Simulation summary

Calculations on TlCuSbTe3 in P21/m with r2SCAN+rVV10 yield a ⟨q_Bader⟩(Tl) of 0.46 e, a ⟨q_Bader⟩(Cu) of 0.19 e, a ⟨q_Bader⟩(Sb) of 0.65 e and a ⟨q_Bader⟩(Te) of -0.43 e.
Calculations on Cs2NaLi3Sb2 in Pm with r2SCAN+rVV10 yield a ⟨q_Bader⟩(Cs) of 0.66 e, a ⟨q_Bader⟩(Na) of 0.76 e, a ⟨q_Bader⟩(Li) of 0.86 e and a ⟨q_Bader⟩(Sb) of -2.33 e.
Calculations on Bi2CdSe4 in C2/m with r2SCAN+rVV10 yield a ⟨q_Bader⟩(Bi) of 1.15 e, a ⟨q_Bader⟩(Cd) of 0.87 e and a ⟨q_Bader⟩(Se) of -0.79 e.
Calculations on YbBi2S4 in Pnma with DFT (r2SCAN) yield a ⟨q_Bader⟩(Yb) of 1.62 e, a ⟨q_Bader⟩(Bi) of 1.32 e and a ⟨q_Bader⟩(S) of -1.07 e.
Calculations on MgScTa2N4 in P2/m with DFT (r2SCAN) yield a ⟨q_Bader⟩(Mg) of 1.73 e, a ⟨q_Bader⟩(Sc) of 1.79 e, a ⟨q_Bader⟩(Ta) of 2.13 e and a ⟨q_Bader⟩(N) of -1.95 e.
With r2SCAN+U, we obtain for RhMoO4 in I41md a ⟨q_Bader⟩(Rh) of 1.53 e, a ⟨q_Bader⟩(Mo) of 2.60 e and a ⟨q_Bader⟩(O) of -1.03 e.
Calculations on BaInSe2 in P21/c with r2SCAN+rVV10 yield a ⟨q_Bader⟩(Ba) of 1.45 e, a ⟨q_Bader⟩(In) of 0.80 e and a ⟨q_Bader⟩(Se) of -1.13 e.
With DFT (r2SCAN), we obtain for LaYAuGa in F-43m a ⟨q_Bader⟩(La) of 1.40 e, a ⟨q_Bader⟩(Y) of 1.64 e, a ⟨q_Bader⟩(Au) of -1.62 e and a ⟨q_Bader⟩(Ga) of -1.42 e.
With DFT (r2SCAN), we obtain for Mn4Rh4Pt5 in I4/m a ⟨q_Bader⟩(Mn) of 0.95 e, a ⟨q_Bader⟩(Rh) of -0.21 e and a ⟨q_Bader⟩(Pt) of -0.59 e.
With DFT (r2SCAN), we obtain for Y3CuSiS7 in P63 a ⟨q_Bader⟩(Y) of 2.04 e, a ⟨q_Bader⟩(Cu) of 0.38 e, a ⟨q_Bader⟩(Si) of 2.71 e and a ⟨q_Bader⟩(S) of -1.32 e.
Calculations on CrPd6Te2 in I4mm with DFT (r2SCAN) yield a ⟨q_Bader⟩(Cr) of 1.01 e, a ⟨q_Bader⟩(Pd) of -0.24 e and a ⟨q_Bader⟩(Te) of 0.22 e.
Calculations on Rb3Mn2Cl2F5 in I4/mmm with r2SCAN+U yield a ⟨q_Bader⟩(Rb) of 0.87 e, a ⟨q_Bader⟩(Mn) of 1.61 e, a ⟨q_Bader⟩(Cl) of -0.80 e and a ⟨q_Bader⟩(F) of -0.85 e.
Calculations on Hg2HfCl5 in P-1 with r2SCAN+rVV10 yield a ⟨q_Bader⟩(Hg) of 0.36 e, a ⟨q_Bader⟩(Hf) of 2.49 e and a ⟨q_Bader⟩(Cl) of -0.64 e.
With DFT (r2SCAN), we obtain for LaNi9Ge4 in I4/mcm a ⟨q_Bader⟩(La) of 1.61 e, a ⟨q_Bader⟩(Ni) of -0.17 e and a ⟨q_Bader⟩(Ge) of -0.01 e.
With DFT (r2SCAN), we obtain for NiPd5Pt6 in Immm a ⟨q_Bader⟩(Ni) of 0.54 e, a ⟨q_Bader⟩(Pd) of 0.12 e and a ⟨q_Bader⟩(Pt) of -0.19 e.
Calculations on C16H21N3 in Cc with r2SCAN+rVV10 yield a ⟨q_Bader⟩(C) of 0.18 e, a ⟨q_Bader⟩(H) of 0.04 e and a ⟨q_Bader⟩(N) of -1.23 e.